{"compound": "Sc3InS6", "space_group": "R3", "method": "r2SCAN+rVV10", "BTE-calculated LTC along the a axis at 300 K using r2SCAN [W m-1 K-1]": 2.94, "lattice thermal conductivity along the b axis at 300 K (BTE, r2SCAN) [W m-1 K-1]": 2.94, "lattice thermal conductivity along the c axis at 300 K (BTE, r2SCAN) [W m-1 K-1]": 3.41, "phonon mean free path at 50% cumulative lattice thermal conductivity at 300 K (BTE, r2SCAN) [nm]": 51.3, "isotopically pure average lattice thermal conductivity at 300 K (r2SCAN, BTE) [W m-1 K-1]": 3.10, "4-phonon to total scattering rate ratio for heat-carrying modes (phonon BTE, r2SCAN, 300 K) [%]": 6.2}